DFT results

| Compound | System | Theory | Remark | max_(i<j) (Ej − Ei) along the reaction path, including desorption [eV] |
|---|---|---|---|---|
| amorphous SiO2 surface bearing 4.1 OH per square nanometre | etch step (*O)SiF3 + HF(g) + HF(g) → *OH + HF(g) + SiF4(g) (HF breaking the last Si-O back bond, with a second HF as the proton's relay; once the site has reacted with 2 HF), at a site where one Si atom starts bonded to F at 1.56, F at 1.57, F at 1.57, O at 1.60 Å, 1.45 nm² cell | ωB97M-V//r²SCAN+rVV10 | r2SCAN+rVV10 missed its lab check on barriers; a better way to the gas may need less; a higher saddle may lie on the way; one patch of a glass that a learned potential made; one site of one small amorphous model; the surface is metastable, as it has a lower form | 1.03 |